At the r2SCAN meta-GGA level, Mg7Cu2Ga2 [C2/m] shows a real part of the dielectric constant at a wavelength of 633 nm of -27 and an optical dielectric constant (imaginary part, 633 nm) of 22.

According to r2SCAN meta-GGA, Sc2Pd2Si3 [Cmcm] has an Im ε_inter at ħω = 0.5 eV of 41, an Im ε_inter at ħω = 0.75 eV of 28, an Im ε_inter at ħω = 1 eV of 24, an Im ε_inter at ħω = 1.25 eV of 23, an Im ε_inter at ħω = 1.5 eV of 23 and an Im ε_inter at ħω = 2 eV of 20.

According to r2SCAN+U, LiSr2PuO6 [P2_1/c] has a max. atomic-sphere spin moment m_s of 1.23 μB, an average spin splitting in the highest 1 eV of occupied states of 0.017 eV, an average spin splitting in the lowest 1 eV of unoccupied states of 0.003 eV and a relative energy of the lowest-lying non-altermagnetic spin structure (lowest altermagnet taken as zero) of 0.0 meV per magnetic atom.

At the r2SCAN shifted to the HSE06 gap level, La2Mg3SiP6 [Pnma] shows a refractive index in the long-wavelength limit of 3.40, an optical permittivity ε_opt of 11.6, a real refractive index (589 nm) of 3.65, a birefringence in the long-wavelength limit of 0.083, a double refraction for 589 nm light of 0.332 and a photon energy at which the direct absorption coefficient reaches 1 μm⁻¹ of 0.68 eV.

At the r2SCAN+rVV10 level, BaPdNpTe3 [P2_1/m] shows a density of electronic states at ε_F of 0.33 per eV per atom.

At the r2SCAN meta-GGA level, Zr5BiAs2 [I4/mcm] shows a Drude plasma energy ħΩ_p of 2.08 eV, an rms band velocity at the Fermi level of 2.70 ×10⁵ m/s, a ρ_0 × λ of 33.1 ×10⁻¹⁶ Ω m², a lowest plasma frequency ω_p of 1.92 eV, a maximum plasma energy ħω_p of 2.39 eV and an electrical resistivity times electron mean free path (ρ·λ) for transport along the best axis of 27.4 ×10⁻¹⁶ Ω m².

At the r2SCAN+U level, CeGa3(BO3)4 [R32] shows a B–O nearest-neighbor distance of 1.36 Å, a Ga–O nearest-neighbor distance of 1.92 Å and a Ce–O nearest-neighbor distance of 2.41 Å.

At the r2SCAN meta-GGA level, Ba2YNbO6 [I4/m] shows an average Ba Bader charge of 1.58 e, an average Y Bader charge of 2.21 e, an average Nb Bader charge of 2.87 e and an average O Bader charge of -1.37 e.